Computed values

an Al1 Ca2 Cu1 O4(210) slab (P4/mmm) was studied in r2SCAN meta-GGA, where its surface energy per unit area equals 1.21 J m-2.
a Ge2 Na1 Pd3(011) slab (Imma) was studied in r2SCAN meta-GGA, where its surface energy per unit area equals 1.05 J m-2.
Within r2SCAN+rVV10, the (010) surface of OsIr2 (Immm) is found to have a surface energy per unit area of 3.66 J m-2.
Within r2SCAN meta-GGA, a Fe2 Ga5 N7(010) slab (Imm2) (remark: may be polar) is found to have a surface energy per unit area of 1.82 J m-2.
The (100) surface of BaSrRhTaO6 (F-43m) was studied in r2SCAN meta-GGA, where its surface energy per unit area equals 1.34 J m-2.
a Cu1 Mo1 O6 V1(11-1) slab (P-1) was studied in r2SCAN+U+rVV10, where its surface energy per unit area equals 0.70 J m-2.
The (001) surface of K3Cu2Au11 (C2/m) was studied in r2SCAN meta-GGA, where its surface energy per unit area equals 0.47 J m-2.
an Al1 Co2 Zr1(221) slab (Fm-3m) was studied in r2SCAN meta-GGA, where its surface energy per unit area equals 2.49 J m-2.
Within r2SCAN meta-GGA, an Ag1 Cs1 S3 Zr1(011) slab (P21/m) is found to have a surface energy per unit area of 0.37 J m-2.
a Bi3 O1 Te3(21-31) slab (P63/m) was studied in r2SCAN+rVV10, where its surface energy per unit area equals 0.40 J m-2.
a Hf12 N13(21-31) slab (R-3) was studied in DFT (PBEsol), where its surface energy per unit area equals 1.77 J m-2.
a Cu1 K1 O5 Te1(001) slab (P21/m) was studied in r2SCAN+rVV10, where its surface energy per unit area equals 0.40 J m-2.